Calculated properties

formula, symmetry, theory, "RMS Fermi velocity v_F,rms [10⁵ m/s]", plasma frequency for light polarized along a [eV], b-axis plasma frequency [eV], ω_p (E ∥ c) [eV]
YCo2Si2, "I4/mmm, #139", DFT (r2SCAN), 4.65, 3.47, 3.47, 5.06
L21 Co2TaAl, -, DFT (r2SCAN), 5.16, 3.23, 3.23, 3.23
TmLu3Al8, R3m, DFT (r2SCAN), 4.49, 4.03, 4.03, 3.78
ThCr2Si2-type ScCo2Si2, -, DFT (r2SCAN), 4.60, 3.54, 3.54, 5.12
HfCoSi, "Pnma, #62", DFT (r2SCAN), 2.13, 1.80, 1.85, 1.91
alpha-MoSi2, -, DFT (r2SCAN), 6.36, 2.15, 2.15, 2.64
SmCo2Si2, "I4/mmm, #139", DFT (r2SCAN), 4.61, 3.42, 3.42, 5.12
MoRe2Al6, C222, DFT (r2SCAN), 3.11, 2.26, 2.34, 2.85